Calculated properties

HSE06 hybrid DFT gives Zn2CuMg (I-4m2, #119) (remark: doubtful: it includes the strain energy of another functional's geometry) a formation energy from the elements of -0.05 eV/atom.